{"compound": "W_Hf near the amorphous HfO₂/WSe₂ monolayer heterointerface", "system": "at a depth of 1.8 Å in amorphous HfO₂ from interface 1, 5-fold coordinated by O", "method": "HSE06+D3(BJ)", "remark": "one site in one model; includes a wider rearrangement of the stack; this method missed its lab check", "effective correlation energy U (charge +1) [eV]": 0.93}
{"compound": "missing Si atom near the SiO₂/4H-SiC(1-100) interface", "system": "interface 2, site 0.2 Å inside 4H-SiC, with 3 C and 1 O nearest neighbours bonded", "method": "HISS", "remark": "one site in one model; the defect moves or rebonds away from this site; the same calculation in HSE06 missed its lab check", "effective correlation energy U (charge +1) [eV]": 0.84}
{"compound": "O interstitial in amorphous In-Zn-O (In:Zn = 2:1)", "system": "site where it relaxes to a peroxide ion in the 0 charge state, with one O coordinated to In at 2.11 and 2.23 Å and the other to Zn at 1.97 Å and In at 2.20 Å", "method": "DD-PBE0", "remark": "a learned potential made the glass; not checked against measurements, and a related check on crystals missed; a single hole may be bound too weakly; one site in one model; includes a lasting rearrangement of the glass", "effective correlation energy U [eV]": -0.55}
{"compound": "near-interface Ga vacancy in a pseudomorphic Al₀.₅Ga₀.₅N/GaN(0001) heterostructure", "system": "1.0 Å from interface 2 into the Al₀.₅Ga₀.₅N facing the N-polar (000-1) face of GaN, bonded to 4 N", "method": "HSE06 hybrid DFT", "remark": "one site in one model; the defect moves or rebonds away from this site; a broken-symmetry spin state; this method missed its lab check", "effective correlation energy U (charge +2) [eV]": -0.64, "effective correlation energy U (charge +1) [eV]": 0.31}
{"compound": "interstitial H near the interface of SiO2 on Si0.75Ge0.25(110) strained to Si", "system": "0.2 Å into the Si0.75Ge0.25 from interface 1, bonded to 1 Si at charge +1, bonded to 1 Si at charge -1", "method": "HSE06 hybrid DFT", "remark": "one site in one model; its rebonding leaves an atom further out short of a bond; its depth differs with its charge; this method missed its lab check", "effective correlation energy U (charge 0) [eV]": -0.72}
{"compound": "interstitial O near the interface of HfO2 on Si(001)", "system": "0.9 Å into the Si from interface 2, the lower (001) face of Si against HfO2, bonded to 2 Si at charge 0, bonded to 2 Si at charge -2", "method": "HISS", "remark": "one site in one model; its rebonding leaves an atom further out short of a bond; the defect moves or rebonds away from this site; the same calculation in HSE06 missed its lab check", "effective correlation energy U (charge -1) [eV]": -4.49}
{"compound": "interstitial H near the interface of SiO2 on relaxed Si0.25Ge0.75(001)", "system": "0.6 Å into the Si0.25Ge0.75 from interface 2, bonded to 2 Si at charge +1, bonded to 1 Si at charge -1", "method": "HISS", "remark": "one site in one model; its rebonding leaves an atom further out short of a bond; the same calculation in HSE06 missed its lab check", "effective correlation energy U (charge 0) [eV]": -0.42}
{"compound": "near-interface In vacancy at Al₂O₃ on In-terminated InP(001)", "system": "depth 6.5 Å into InP from interface 1 (top cation-terminated InP(001)/Al₂O₃ interface), bonded to 4 P", "method": "r2SCAN meta-GGA", "remark": "one site in one model; the defect moves or rebonds away from this site; the same calculation in HSE06 missed its lab check", "effective correlation energy U (charge -1) [eV]": -0.43, "effective correlation energy U (charge -2) [eV]": 0.14}